DFT results

Formula & Symmetry & System & Functional & Remark & Result \\
\hline
Zn$_{2}$Mg$_{2}$S$_{3}$Te & Pmmm, No. 47 & - & rev-vdW-DF2 & - & density of states within about 0.2 eV of the Fermi energy 0.102 states/eV per atom \\
Ni2CuGa & P4/mmm & on the lattice of Ni2CuSn & SCAN+rVV10 & - & density of states within about 0.2 eV of the Fermi energy 0.395 states/eV per atom; largest local spin magnetic moment μ$_{spin}$ 0.000 μ_B \\
4H-silver & - & uniaxial strain ε = -2% along [0001] & revTPSS & - & density of states within about 0.2 eV of the Fermi energy 0.270 states/eV per atom; ⟨v$_{F}$⟩ 13.59 10⁵ m/s \\
BaHgCu2P2 & P-3m1 & - & rSCAN & - & density of states within about 0.2 eV of the Fermi energy 0.223 states/eV per atom \\
intermetallic Sr$_{2}$Ni$_{3}$ZnGa$_{4}$ & P$\bar{4}$m2, No. 115 & - & DFT (r2SCAN) & - & density of states within about 0.2 eV of the Fermi energy 0.624 states/eV per atom; isotropic shear modulus μ (Hill approximation) 25.57 GPa; Young's modulus (Voigt–Reuss–Hill average) 69.35 GPa; C$_{11}$ 129.2 GPa; C$_{12}$ 36.85 GPa; C$_{13}$ 73.63 GPa \\
CoAg2AuIn2 & P-4m2 & - & DFT-LDA & - & density of states within about 0.2 eV of the Fermi energy 0.416 states/eV per atom \\
titanium molybdenum tantalum silicide TiMo$_{2}$TaSi$_{4}$ & Pmm2, No. 25 & -2.4% equibiaxial strain in (100) & AM05 & doubtful & density of states within about 0.2 eV of the Fermi energy 0.464 states/eV per atom \\
chromium indium carbide Cr$_{2}$InC & R3m, No. 160 & - & HISS & - & density of states within about 0.2 eV of the Fermi energy 0.236 states/eV per atom; ⟨v$_{F}$⟩ 4.956 10⁵ m/s \\
K2NaUF6 & Fm-3m & - & PBEsol+U & doubtful & density of states within about 0.2 eV of the Fermi energy 0.879 states/eV per atom; spin polarisation near the Fermi level 96.04 % \\
silver tin indium telluride AgSn$_{2}$InTe$_{4}$ & P2/m, No. 10 & +1.5% equibiaxial strain in (100) & rMS-RPBEl & - & density of states within about 0.2 eV of the Fermi energy 0.390 states/eV per atom \\
NbTi$_{2}$S$_{3}$Te$_{3}$ & P3m1, No. 156 & - & HSE06+D3(BJ) & doubtful & density of states within about 0.2 eV of the Fermi energy 0.387 states/eV per atom \\
Fe2Pd3Ni3 & Pm & +1.5% biaxial strain in the (001) plane, other dimensions held & LAK & - & density of states within about 0.2 eV of the Fermi energy 0.666 states/eV per atom; spin polarisation near the Fermi level -61.72 %; largest local spin magnetic moment μ$_{spin}$ 3.122 μ_B \\
In2Te & Fmm2 & - & revTPSS & - & density of states within about 0.2 eV of the Fermi energy 0.328 states/eV per atom; ⟨v$_{F}$⟩ 6.912 10⁵ m/s \\
Mn4VFeTi2N2 & I4/mmm & - & DFT (PBEsol) & - & density of states within about 0.2 eV of the Fermi energy 0.988 states/eV per atom; largest local spin magnetic moment μ$_{spin}$ 0.512 μ_B \\
hafnium niobium tungsten carbide Hf$_{2}$NbWC$_{4}$ & C2/m, No. 12 & - & DFT (PBEsol) & - & density of states within about 0.2 eV of the Fermi energy 0.315 states/eV per atom \\
cobalt nickel selenide CoNi$_{2}$Se$_{4}$ & C2/m, No. 12 & - & hybrid DFT (HSE06) & - & density of states within about 0.2 eV of the Fermi energy 0.349 states/eV per atom \\
intermetallic Zr$_{5}$Ni$_{3}$ & P4/mmm, No. 123 & - & DFT (r2SCAN) & - & density of states within about 0.2 eV of the Fermi energy 0.989 states/eV per atom \\
intermetallic Hf$_{6}$CoGa$_{2}$ & P$\bar{6}$2m, No. 189 & at 12 GPa & DFT-LDA & - & density of states within about 0.2 eV of the Fermi energy 1.000 states/eV per atom \\
nickel trialuminide (NiAl$_{3}$) & Pmmm, No. 47 & - & DFT (r2SCAN) & - & density of states within about 0.2 eV of the Fermi energy 0.380 states/eV per atom; ⟨v$_{F}$⟩ 7.850 10⁵ m/s \\
intermetallic Sc$_{2}$CoRh$_{3}$Sn$_{2}$ & Fmmm, No. 69 & uniaxial strain ε = -1.5% along [100] & HSE12s & - & density of states within about 0.2 eV of the Fermi energy 0.392 states/eV per atom \\
Al$_{3}$NbCN$_{3}$ & P3m1, No. 156 & - & hybrid DFT (HSE06) & - & density of states within about 0.2 eV of the Fermi energy 0.178 states/eV per atom \\
scandium iridium palladium boride ScIrPdB$_{2}$ & I$\bar{4}$m2, No. 119 & - & DFT (PBEsol) & - & density of states within about 0.2 eV of the Fermi energy 0.307 states/eV per atom; isotropic shear modulus μ (Hill approximation) 131.4 GPa; Young's modulus (Voigt–Reuss–Hill average) 332.1 GPa; C$_{11}$ 377.6 GPa; C$_{12}$ 206.6 GPa; C$_{13}$ 140.1 GPa \\
palladium sulfide Pd$_{3}$S & Cmcm, No. 63 & (010)-plane biaxial strain: +2%, cell clamped out of plane & r2SCAN-L & - & density of states within about 0.2 eV of the Fermi energy 0.426 states/eV per atom \\
calcium ruthenium carbide CaRuC & P4/nmm, No. 129 & - & DFT-LDA & - & density of states within about 0.2 eV of the Fermi energy 0.444 states/eV per atom \\